Crystal & Case & Theory & Remark & Shortest lattice parameter of the pseudocubic cell [Å] & Middle pseudocubic lattice parameter [Å] & Pseudocubic long-axis length [Å] \\
\hline
antipolar orthorhombic Pbca HfO$_{2}$ with 3.12% uncompensated O vacancies on the O sites & sharing the in-plane lattice of the polar phase's (001) film at 0% biaxial strain, in the orientation where its own energy is lowest, Hf$_{32}$O$_{62}$ computational cell & r2SCAN+rVV10 & not checked against measurements & 4.990 & 5.015 & 5.230 \\
tetragonal (P42/nmc) ZrO$_{2}$ doped with Ge on 3.12% of the cation sites, plus uncompensated vacancies on 3.12% of the O sites & 0 GPa, Zr$_{31}$GeO$_{62}$ quasirandom supercell, single configuration & r2SCAN+rVV10 & not checked against measurements & 5.082 & 5.082 & 5.192 \\
m-HfO$_{2}$ (space group P21/c) with substitutional Gd at 3.12% of cation sites and F at 1.56% of anion sites & 0 GPa, Hf$_{31}$GdO$_{63}$F quasirandom supercell, single configuration & r2SCAN+rVV10 & not checked against measurements & 5.105 & 5.194 & 5.271 \\
monoclinic (P21/c) Hf0.5Zr0.5O2 with Te on 3.12% of the cation sites & stress-free, one quasi-random Zr16Hf15TeO64 cell & GGA-PBEsol & not checked against measurements & 5.123 & 5.197 & 5.299 \\
Sc-doped, O-deficient tetragonal Hf$_{0.75}$Zr$_{0.25}$O$_{2}$ (P42/nmc) with Sc on 6.25% of cation sites and compensating vacancies on 1.56% of O sites & 0 GPa, Hf$_{23}$Zr$_{7}$Sc$_{2}$O$_{63}$ quasirandom supercell, single configuration & HSE & not checked against measurements & 5.063 & 5.063 & 5.165 \\
monoclinic (P21/c) Hf0.5Zr0.5O2 with Ga on 18.8% of the cation sites and compensating vacancies on 4.69% of the O sites & stress-free, one quasi-random Hf13Zr13Ga6O61 cell & GGA-PBEsol & not checked against measurements & 5.102 & 5.120 & 5.279 \\
monoclinic (P21/c) ZrO2 with Co on 9.38% of the cation sites and compensating vacancies on 4.69% of the O sites & stress-free, one quasi-random Zr29Co3O61 cell & r2SCAN+rVV10 & not checked against measurements & 5.144 & 5.156 & 5.306 \\
Pbcn-phase Hf$_{0.5}$Zr$_{0.5}$O$_{2}$ with Mg substituting 3.12% of the cations, compensated by O vacancies at 1.56% of O sites & 0 GPa, Zr$_{16}$Hf$_{15}$MgO$_{63}$ quasirandom supercell, single configuration & GGA-PBEsol & not checked against measurements & 4.962 & 5.190 & 5.655 \\
Sr-doped, O-deficient tetragonal ZrO$_{2}$ (P42/nmc) with Sr on 3.12% of cation sites and compensating vacancies on 1.56% of O sites & in-plane lattice fixed to the polar phase's (111) plane at -2% biaxial strain, most stable orientation of this phase, one Zr$_{31}$SrO$_{63}$ special quasirandom structure & r²SCAN & not checked against measurements; the tetragonal cell has distorted in this method & 5.112 & 5.117 & 5.249 \\
Ca-doped, O-deficient tetragonal Hf$_{0.5}$Zr$_{0.5}$O$_{2}$ (P42/nmc) with Ca on 3.12% of cation sites and compensating vacancies on 1.56% of O sites & in-plane lattice fixed to the polar phase's (001) plane at -3% biaxial strain, most stable orientation of this phase, one Zr$_{16}$Hf$_{15}$CaO$_{63}$ special quasirandom structure & r2SCAN+rVV10 & not checked against measurements & 4.894 & 5.095 & 5.227 \\
antipolar orthorhombic (Pbca) HfO2 with Al on 6.25% of the cation sites and compensating vacancies on 1.56% of the O sites & clamped to the polar phase's (111) plane at +3% biaxial strain, in its own lowest orientation, one quasi-random Hf30Al2O63 cell & GGA-PBEsol & not checked against measurements & 5.059 & 5.069 & 5.260 \\
non-polar orthorhombic (Pbcn) HfO2 with Al on 12.5% of the cation sites and compensating vacancies on 3.12% of the O sites, with the dopants filling adjacent cation planes in turn, normal to the polar phase's b axis & fully relaxed Hf$_{28}$Al$_{4}$O$_{62}$ supercell & r2SCAN+rVV10 & not checked against measurements & 4.855 & 5.178 & 5.593 \\